GGA-PBEsol run on TaNb₉ intermetallic (P4/mmm), (101) slab, 6.4 Å film finished: work function = 3.7 eV
HSE run on scandium bismuth oxide ScBiO₄ (Cmmm) finished: volume = 13 Å³/atom
GGA-PBEsol run on juangodoyite CuNa₂C₂O₆ (P2₁/c), Mn substituting for Na (MnNa), 1 in 8 finished: lattice constant a = 5.594 Å, lattice constant b = 8.074 Å, lattice constant c = 6.168 Å, mean distance from the doped site to its 6 nearest neighbours = 2.240 Å, change in volume per atom = -1.313 %
r²SCAN run on strontium lanthanum ruthenium silicide SrLaRu₂Si₂ (P4mm), neutral vacant Ru site (VRu), 24-atom cell finished: density of states within about 0.4 eV of the Fermi level = 0.628 states/eV per atom